Simulation summary

A substitutional zinc impurity at the gold site (Zn_Au) in Ag3AuSe2 (silver gold selenide) [#155] (substituted fraction x = 1/4) was studied in PBEsol, where its DOS within ~0.4 eV of E_F equals 0.146 states/eV per atom.
Within PBEsol, Ti3GaN (titanium gallium nitride) [#166] is found to have a lattice parameter a of 5.756 angstrom, a c-axis lattice parameter of 7.029 angstrom, a mass per unit volume of 5.616 g/cc, an average nearest-neighbour interatomic distance of 2.201 angstrom and an average distance between Ga and its 12 nearest neighbours of 2.875 angstrom.